Computed values

1. CaLaAg4Si4 in P4/mmm, As substituting for Si (site 1 of 2), 1 in 16: SCAN+rVV10 density of states within about 0.4 eV of the Fermi energy 0.256 states/eV per atom
2. WAs2 in C2/m, no. 12, substitutional Sn impurity at the W site (Sn_W), 8.33% Sn-doped: HSE density of states within about 0.4 eV of the Fermi energy 0.310 states/eV per atom
3. FeNi6Ge in P4/mmm, no. 123, substitutional Pt impurity at the Fe site (Pt_Fe), substituted fraction x = 1/4: r2SCAN+rVV10 density of states within about 0.4 eV of the Fermi energy 0.714 states/eV per atom, spin polarisation near the Fermi level -48.94 %, net spin magnetic moment per cell 22.12 μB, maximum local spin moment 3.263 μB
4. TiCoSi in P-62m, no. 189, substitutional In impurity at the Ti site (In_Ti), substituted fraction x = 1/9: DFT-LDA (remark: doubtful: the average over energy may be far from the value at the Fermi level itself, and can even change the other way) density of states within about 0.4 eV of the Fermi energy 0.747 states/eV per atom
5. D03-ordered Fe3Al, neutral antisite Al on the Fe sublattice (Al_Fe) (next to 8 Fe), 32-atom supercell: r²SCAN density of states within about 0.4 eV of the Fermi energy 0.775 states/eV per atom, spin polarisation near the Fermi level -54.53 %, net spin magnetic moment per cell 55.77 μB, maximum local spin moment 2.683 μB
6. Ca3LaAl8 in R3m, no. 160: r2SCAN-L density of states within about 0.4 eV of the Fermi energy 0.513 states/eV per atom
7. SrPd4In6 in I-42m, Ag substituting for Pd, 1 in 12: r2SCAN+SOC density of states within about 0.4 eV of the Fermi energy 0.408 states/eV per atom
8. Mg6LaIn2 in P4/mmm, no. 123, substitutional Cd impurity at the In site (Cd_In), substituted fraction x = 1/8: BLYP density of states within about 0.4 eV of the Fermi energy 0.481 states/eV per atom
9. Pt7In in Fm-3m, Sn substituting for In, 1 in 4: HSE density of states within about 0.4 eV of the Fermi energy 0.796 states/eV per atom
10. C14 Laves phase Na2Ba in P63/mmc, no. 194, substitutional Mg impurity at the Na site (Mg_Na) (site 1 of 2), substituted fraction x = 1/24: HSE density of states within about 0.4 eV of the Fermi energy 0.703 states/eV per atom
11. YPd8Ga4 in C2/m, no. 12, substitutional Hg impurity at the Ga site (Hg_Ga), substituted fraction x = 1/8: GGA-PBEsol (remark: doubtful: it relaxed to a cell whose proportions differ from the given one's by over 8%) density of states within about 0.4 eV of the Fermi energy 0.404 states/eV per atom
12. TiIrRhIn in I-4m2, no. 119, substitutional Sn impurity at the In site (Sn_In), substituted fraction x = 1/8: DFT-LDA density of states within about 0.4 eV of the Fermi energy 0.431 states/eV per atom
13. MgCdRh8Zn4Ge2 in I4/mmm, no. 139: GGA-PBEsol density of states within about 0.4 eV of the Fermi energy 0.350 states/eV per atom, VRH shear modulus G 85.37 GPa, Hill Young's modulus E_H 222.8 GPa, ω_max(Γ) of the simulation cell 321.1 1/cm, mixing enthalpy with respect to P4/mmm MgRh4Zn2Ge and P4/mmm CdRh4Zn2Ge 1.533 meV/atom, ν_VRH 0.305
14. C54 TiSi2 in Fddd, Mg substituting for Ti, 25% Mg: GGA-PBEsol (remark: doubtful: the average over energy may be far from the value at the Fermi level itself, and can even change the other way) density of states within about 0.4 eV of the Fermi energy 0.366 states/eV per atom
15. Y3NiSn5 in P31m, no. 157, neutral Sn vacancy (V_Sn) (9-fold site), 27-atom supercell: r²SCAN density of states within about 0.4 eV of the Fermi energy 0.557 states/eV per atom
16. WAl3 in Pmm2, no. 25, neutral Al vacancy (V_Al) (site 1 of 3), 32-atom supercell: optB86b-vdW density of states within about 0.4 eV of the Fermi energy 0.385 states/eV per atom
17. Nb8Pd in I4/mmm, no. 139: r2SCAN+rVV10 density of states within about 0.4 eV of the Fermi energy 0.867 states/eV per atom
18. Nb3Ru in P4/mmm, no. 123: HSE density of states within about 0.4 eV of the Fermi energy 0.455 states/eV per atom
19. GeSi2C2Sn in P63mc, neutral Ge vacancy, 36-atom cell: DFT-LDA density of states within about 0.4 eV of the Fermi energy 0.138 states/eV per atom
20. B1 InSe: DFT-LDA density of states within about 0.4 eV of the Fermi energy 0.437 states/eV per atom
21. HfNbSn2S8 in P3m1, no. 156, substitutional Bi impurity at the Sn site (Bi_Sn) (site 2 of 2), substituted fraction x = 1/6: rVV10 density of states within about 0.4 eV of the Fermi energy 0.270 states/eV per atom
22. TaVPd6 in P4/mmm, no. 123, substitutional Hf impurity at the Ta site (Hf_Ta), substituted fraction x = 1/4: WC density of states within about 0.4 eV of the Fermi energy 0.699 states/eV per atom, net spin magnetic moment per cell 8.022 μB, maximum local spin moment 1.957 μB
23. Ca4Mg in I4/m, neutral Ca vacancy, 25-atom cell: HSE density of states within about 0.4 eV of the Fermi energy 0.859 states/eV per atom
24. Nb10Mo in C2/m, no. 12: HSE03 density of states within about 0.4 eV of the Fermi energy 1.183 states/eV per atom
25. Ti2FeAl3 in P63/mmc: DFT-LDA density of states within about 0.4 eV of the Fermi energy 1.045 states/eV per atom, maximum local spin moment 0.001 μB
26. UAu2Al2 in Cmme, neutral Al-on-U antisite, 30-atom cell: GGA-PBEsol (remark: not the ground state) density of states within about 0.4 eV of the Fermi energy 1.445 states/eV per atom, spin polarisation near the Fermi level 64.26 %, net spin magnetic moment per cell 12.34 μB, maximum local spin moment 2.265 μB
27. Hf4Nb2TiC7 in Imm2: HISS density of states within about 0.4 eV of the Fermi energy 0.173 states/eV per atom
28. BaAu3Ge in C2/m, no. 12, substitutional Al impurity at the Ge site (Al_Ge), substituted fraction x = 1/6: GGA-PBEsol density of states within about 0.4 eV of the Fermi energy 0.377 states/eV per atom
29. Rh4Cu5 in I4/mmm, neutral Cu-on-Rh antisite, 27-atom cell: r²SCAN density of states within about 0.4 eV of the Fermi energy 1.006 states/eV per atom
30. Pd3Te8 in R-3, no. 148, neutral antisite Pd on the Te sublattice (Pd_Te) (4-fold site), 33-atom supercell: rev-vdW-DF2 density of states within about 0.4 eV of the Fermi energy 0.549 states/eV per atom
31. CaMnIn4Se8 in R3m, no. 160, substitutional Si impurity at the In site (Si_In) (6-fold site), substituted fraction x = 1/8: HSE density of states within about 0.4 eV of the Fermi energy 0.084 states/eV per atom, spin polarisation near the Fermi level -11.13 %, net spin magnetic moment per cell 9.922 μB, maximum local spin moment 4.507 μB
32. hcp Al in P63/mmc: r2SCAN-L density of states within about 0.4 eV of the Fermi energy 0.433 states/eV per atom